Simulation summary

crystal	space group	case	functional	remark	result
Cs2Li2TiO4	P-1	neutral O vacancy (site 2 of 4), 36-atom cell	DD-r2SCANH	-	calculated widest gap near the Fermi level 3.975 eV; calculated gap between filled and empty levels 3.183 eV
Y3Cu4Zn2(010) slab	C2/m, no. 12	8.5 Å thick	r2SCAN+rVV10	-	work function 3.63 eV
FeCoPt(11-20) slab	P-6m2, no. 187	10.2 Å thick	AM05	doubtful: it includes the strain energy of another functional's geometry	surface energy 2.41 J/m²
Ba4PtP	C2/c	(001) surface, 9.5 Å film	r2SCAN+SOC	-	work function 2.31 eV
CoAgAl2(100) slab	I-4m2, no. 119	11.0 Å thick	DFT (r2SCAN)	-	density of states within about 0.2 eV of the Fermi level 0.345 states/eV per atom
Sc3NiAl5	P-62m	(10-10) surface, 17.3 Å film	DFT (r2SCAN)	-	mean distance to the nearest neighbour 2.621 Å; distance between the film's outermost nuclei 15.98 Å; shortest distance between two atoms 2.527 Å
Ge6STe5	P1, no. 1	neutral Te-on-Ge antisite defect (site 5 of 6), 24 atoms per supercell, pure elements as reference	WC	doubtful: it includes the strain energy of another functional's geometry	formation energy 0.97 eV
In2GaPSb2(100) slab	I-4m2, no. 119	10.9 Å thick	hybrid DFT (HSE06)	doubtful: it includes the strain energy of another functional's geometry	surface energy 0.50 J/m²
TaTi3Cu6Ga2	Cm, no. 8	-	PET-OMat-S (machine-learned potential)	-	volume 14.3 Å³ per atom
Nb5Mo4	P-3m1, no. 164	-	r2SCAN+SOC	-	calculated band gap 0.00 eV
K6InTe4Cl	P63mc	I substituting for Te (4-fold site), 1 in 8	MS0	-	net spin moment of the cell 1 μB; largest spin moment on one atom 0.242 μB
Sc4Ru3Fe(100) slab	I4/mmm, no. 139	11.2 Å thick	DFT (r2SCAN)	-	mean distance to the nearest neighbour 2.676 Å; distance between the film's outermost nuclei 9.306 Å; shortest distance between two atoms 2.604 Å
Cu4Al3	R-3	-	DFT (LDA)	doubtful: it includes the strain energy of another functional's geometry	formation energy -0.21 eV per atom
CoCu4Al5(010) slab	C2/m, no. 12	8.0 Å thick	DFT-PBEsol	doubtful	density of states within about 0.2 eV of the Fermi level 0.464 states/eV per atom
BSe	-	sheet	DFT (r2SCAN)	-	ionization energy 5.87 eV
CaCoNiGe2	I-4m2, no. 119	-	optB88-vdW	-	density of states within about 0.2 eV of the Fermi level 0.675 states/eV per atom; spin polarisation near the Fermi level -5.65 %; largest spin moment on one atom 0.563 μB
Cu4ZnCdGe2S2Se6	Cm, no. 8	-	HLE17	-	calculated band gap 0.58 eV
BiTeSe4	P2/m, no. 10	two-dimensional (2D) nanosheet, layer number N = 1	r2SCAN+D3(BJ)	-	work function 5.84 eV
Cd2Zn5S7	R3m, no. 160	neutral interstitial H atom, 42 atoms per supercell, pure elements as reference	DFT-PBEsol	-	formation energy 2.08 eV
V5B2Ge	Fmmm, no. 69	Ga dopant on a Ge site, site fraction 1/4	hybrid DFT (HSE06)	-	substitution energy 1.22 eV
GeTe2	-	slab cut parallel to the (001) plane, thickness ~12 Å, Se replacing the outermost Te atoms	hybrid DFT (HSE06)	-	calculated smallest direct gap 0.918 eV
Cd2Hg3STe4	Cm, no. 8	-	DFT (r2SCAN)	-	shortest distance between two atoms 2.546 Å
CrGe2F6	P-1	sheet, 1 layer	LDA+U	doubtful	electron effective mass 2.79 electron masses
BaCuSF	-	(100) film, about 8 Å thick, with H for the outermost F	N12-SX	-	calculated smallest direct gap 2.736 eV